Computed values

Compound  Space group  Case  Functional  Remark  Result
HfSn2Te6  C2/m  -0.5% uniaxial strain along [001]  r²SCAN+D3(BJ)  doubtful  electronic density of states near the Fermi level (within about 0.2 eV) 0.421 states/eV per atom
tetragonal La2GaO2  I4/mmm, No. 139  -  HSE06 hybrid DFT  -  electronic density of states near the Fermi level (within about 0.2 eV) 0.796 states/eV per atom
tetragonal Ru2PtAl3  P4/mmm, No. 123  at 5 GPa  PBEsol+SOC  -  electronic density of states near the Fermi level (within about 0.2 eV) 0.483 states/eV per atom
monoclinic Pd5Ag  C2/m, No. 12  -1% biaxial strain in the (001) plane  HSE06 hybrid DFT  -  electronic density of states near the Fermi level (within about 0.2 eV) 1.126 states/eV per atom
hexagonal TiZnSn  P63/mmc, No. 194  -  DFT-LDA  -  electronic density of states near the Fermi level (within about 0.2 eV) 1.094 states/eV per atom; electron spin polarization in an energy window around EF 8.07 %; largest on-site spin moment 0.278 μB
rhombohedral HfTi3CrC5  R3m, No. 160  -2.25% biaxial strain in the (0001) plane  SCAN+rVV10  -  electronic density of states near the Fermi level (within about 0.2 eV) 0.255 states/eV per atom; strain energy Es 19.12 meV per atom; mean biaxial stress (tension positive) -13.55 GPa
PtAs  P63/mmc  -  HSE06 hybrid DFT  -  electronic density of states near the Fermi level (within about 0.2 eV) 0.392 states/eV per atom; avg. Fermi velocity vF 7.816 10⁵ m/s
trigonal Ti3Se2Te4  P-3m1, No. 164  on the lattice of Zr3Se2Te4  HSE06+D3(BJ)  -  electronic density of states near the Fermi level (within about 0.2 eV) 0.293 states/eV per atom